Calculated properties

Compound  System  Functional  Remark  Result
exchange reaction Ga(CH3)3(g) + SiF4(g) → Ga(CH3)2F(g) + SiF3CH3(g)  -  transition-state theory with Eckart tunneling on PW6B95-D3(BJ)//ωB97X-D3(BJ)  not checked against measurements  log10 k_HPL at 100 °C (k in cm³/molecule/s) -24.4; log10 k_HPL at 200 °C (k in cm³/molecule/s) -22.3; log10 k_HPL at 300 °C (k in cm³/molecule/s) -20.9; log10 k_HPL at 400 °C (k in cm³/molecule/s) -19.9
vapor-phase protonolysis MeCpRh(chd) + N2H4 → Rh(NH2NH)(chd) + MeCpH  MeCpH: 1-methylcyclopentadiene, chd: 1,3-cyclohexadiene  transition-state theory with Eckart tunneling on PW6B95-D3(BJ)//ωB97X-D3(BJ)  the same calculation in ωB97M-V missed its lab check on rates  log10 k_HPL at 100 °C (k in cm³/molecule/s) -36.6; log10 k_HPL at 200 °C (k in cm³/molecule/s) -31.9; log10 k_HPL at 300 °C (k in cm³/molecule/s) -28.9; log10 k_HPL at 400 °C (k in cm³/molecule/s) -26.7
gas-phase ligand exchange Cu(P(CH3)3)(acac) + SiH2Cl2 → Cu(P(CH3)3)Cl + SiH2ClOC(CH3)(CHC(CH3)(O))  acac: acetylacetonate  transition-state theory with Eckart tunneling on PBE0-D3(BJ)//ωB97X-D3(BJ)  not checked against measurements; overstated, as the saddle lies below the reactants  log10 k_HPL at 100 °C (k in cm³/molecule/s) -17.7; log10 k_HPL at 200 °C (k in cm³/molecule/s) -17.5; log10 k_HPL at 300 °C (k in cm³/molecule/s) -17.3; log10 k_HPL at 400 °C (k in cm³/molecule/s) -17.2
Ti(OH)F3 + H2O → Ti(OH)2F2 + HF (gas-phase protonolysis)  -  transition-state theory with Eckart tunneling on PW6B95-D3(BJ)//ωB97X-D3(BJ)  the same calculation in ωB97M-V missed its lab check on rates  log10 k_HPL at 100 °C (k in cm³/molecule/s) -19.8; log10 k_HPL at 200 °C (k in cm³/molecule/s) -18.6; log10 k_HPL at 300 °C (k in cm³/molecule/s) -17.7; log10 k_HPL at 400 °C (k in cm³/molecule/s) -17.1
gas-phase abstraction ScCp2Cl + SiH3 → ScCp2 + SiH3Cl  -  transition-state theory with Eckart tunneling on ωB97M-V//ωB97X-D3(BJ)  not checked against measurements; overstated, as the saddle lies below the reactants  log10 k_HPL at 100 °C (k in cm³/molecule/s) -12.3; log10 k_HPL at 200 °C (k in cm³/molecule/s) -12.6; log10 k_HPL at 300 °C (k in cm³/molecule/s) -12.9; log10 k_HPL at 400 °C (k in cm³/molecule/s) -13.1
gas-phase protolysis Ru(acac)3 + HCl → Ru(acac)2Cl + Hacac  Hacac: acetylacetone (enol), acac: acetylacetonate  transition-state theory with Eckart tunneling on r²SCAN-D4//ωB97X-D3(BJ)  the same calculation in ωB97M-V missed its lab check on rates  log10 k_HPL at 100 °C (k in cm³/molecule/s) -24.0; log10 k_HPL at 200 °C (k in cm³/molecule/s) -21.9; log10 k_HPL at 300 °C (k in cm³/molecule/s) -20.4; log10 k_HPL at 400 °C (k in cm³/molecule/s) -19.4
exchange reaction BBr(CH3)2(g) + Al(CH3)3(g) → B(CH3)3(g) + Al(CH3)2Br(g)  -  transition-state theory with Eckart tunneling on r²SCAN-D4//ωB97X-D3(BJ)  not checked against measurements; overstated, as the saddle lies below the reactants  log10 k_HPL at 100 °C (k in cm³/molecule/s) -12.7; log10 k_HPL at 200 °C (k in cm³/molecule/s) -13.3; log10 k_HPL at 300 °C (k in cm³/molecule/s) -13.5; log10 k_HPL at 400 °C (k in cm³/molecule/s) -13.7
RuO(OH)2F2 + H2O → RuO(OH)3F + HF (gas-phase protonolysis)  -  transition-state theory with Eckart tunneling on PW6B95-D3(BJ)//ωB97X-D3(BJ)  the same calculation in ωB97M-V missed its lab check on rates  log10 k_HPL at 100 °C (k in cm³/molecule/s) -17.6; log10 k_HPL at 200 °C (k in cm³/molecule/s) -16.8; log10 k_HPL at 300 °C (k in cm³/molecule/s) -16.3; log10 k_HPL at 400 °C (k in cm³/molecule/s) -15.9
HfF4 + PH3 → Hf(PH2)F3 + HF (gas-phase protonolysis)  -  transition-state theory with Eckart tunneling on ωB97M-V//ωB97X-D3(BJ)  this method missed its lab check on rates  log10 k_HPL at 100 °C (k in cm³/molecule/s) -32.8; log10 k_HPL at 200 °C (k in cm³/molecule/s) -28.6; log10 k_HPL at 300 °C (k in cm³/molecule/s) -25.8; log10 k_HPL at 400 °C (k in cm³/molecule/s) -23.8
exchange reaction Ti(CH3)Cl3(g) + AlCl3(g) → TiCl4(g) + Al(CH3)Cl2(g)  -  transition-state theory with Eckart tunneling on CCSD(T)//ωB97X-D3(BJ)  not checked against measurements; overstated, as the saddle lies below the reactants; its basis overbinds saddles with such heavy atoms, so the barrier is probably too low  log10 k_HPL at 100 °C (k in cm³/molecule/s) -15.6; log10 k_HPL at 200 °C (k in cm³/molecule/s) -15.5; log10 k_HPL at 300 °C (k in cm³/molecule/s) -15.4; log10 k_HPL at 400 °C (k in cm³/molecule/s) -15.3
the gas-phase protolysis MoHCp2F + HF → MoCp2F2 + H2  -  transition-state theory with Eckart tunneling on r²SCAN-D4//ωB97X-D3(BJ)  the same calculation in ωB97M-V missed its lab check on rates  log10 k_HPL at 100 °C (k in cm³/molecule/s) -35.0; log10 k_HPL at 200 °C (k in cm³/molecule/s) -30.3; log10 k_HPL at 300 °C (k in cm³/molecule/s) -27.1; log10 k_HPL at 400 °C (k in cm³/molecule/s) -24.9
protonolysis reaction RuF5 + HN(CH3)2 → Ru(N(CH3)2)F4 + HF in the gas phase  -  transition-state theory with Eckart tunneling on PW6B95-D3(BJ)//ωB97X-D3(BJ)  the same calculation in ωB97M-V missed its lab check on rates; in ωB97M-V at 300 °C it's limited by collisions, so only an upper bound; needs a change of spin, so may be far slower; overstated, as the saddle lies below the reactants  base-10 logarithm of the bimolecular rate constant in cm³/(molecule·s) at 100 °C for the quartet pathway in the high-pressure limit -9.4; base-10 logarithm of the bimolecular rate constant in cm³/(molecule·s) at 200 °C for the quartet pathway in the high-pressure limit -9.4; base-10 logarithm of the bimolecular rate constant in cm³/(molecule·s) at 300 °C for the quartet pathway in the high-pressure limit -9.3; base-10 logarithm of the bimolecular rate constant in cm³/(molecule·s) at 400 °C for the quartet pathway in the high-pressure limit -9.3
the gas-phase ligand exchange Ru(Me-amd)2(CO)2 + SiH(CH3)3 → RuH(Me-amd)(CO)2 + Si(CH3)3(N(C(CH3)(NCH3))(CH3))  Me-amd: N,N'-dimethylacetamidinate  transition-state theory with Eckart tunneling on r²SCAN-D4//ωB97X-D3(BJ)  not checked against measurements; part of the path wasn't followed, so the barrier may be higher  log10 k_HPL at 100 °C (k in cm³/molecule/s) -30.8; log10 k_HPL at 200 °C (k in cm³/molecule/s) -27.9; log10 k_HPL at 300 °C (k in cm³/molecule/s) -26.0; log10 k_HPL at 400 °C (k in cm³/molecule/s) -24.6
gas-phase oxidative addition MoHCp(CO)2 + H2 → MoH3Cp(CO)2  -  transition-state theory with Eckart tunneling on PBE0-D3(BJ)//ωB97X-D3(BJ)  the same calculation in ωB97M-V missed its lab check on rates; in ωB97M-V at 300 °C it's limited by collisions, so only an upper bound; overstated, as the saddle lies below the reactants; may be far slower at low pressure  log10 k_HPL at 100 °C (k in cm³/molecule/s) -8.8; log10 k_HPL at 200 °C (k in cm³/molecule/s) -8.8; log10 k_HPL at 300 °C (k in cm³/molecule/s) -8.7; log10 k_HPL at 400 °C (k in cm³/molecule/s) -8.7
the gas-phase protolysis MoCp2Cl2 + N2H4 → Mo(NH2NH)Cp2Cl + HCl  -  transition-state theory with Eckart tunneling on r²SCAN-D4//ωB97X-D3(BJ)  the same calculation in ωB97M-V missed its lab check on rates  log10 k_HPL at 100 °C (k in cm³/molecule/s) -28.2; log10 k_HPL at 200 °C (k in cm³/molecule/s) -25.4; log10 k_HPL at 300 °C (k in cm³/molecule/s) -23.6; log10 k_HPL at 400 °C (k in cm³/molecule/s) -22.3
AlH(CH3)2 + CH3SH → AlH(CH3S)(CH3) + CH4 (gas-phase protonolysis)  -  transition-state theory with Eckart tunneling on PW6B95-D3(BJ)//ωB97X-D3(BJ)  the same calculation in ωB97M-V missed its lab check on rates  log10 k_HPL at 100 °C (k in cm³/molecule/s) -16.1; log10 k_HPL at 200 °C (k in cm³/molecule/s) -15.8; log10 k_HPL at 300 °C (k in cm³/molecule/s) -15.5; log10 k_HPL at 400 °C (k in cm³/molecule/s) -15.3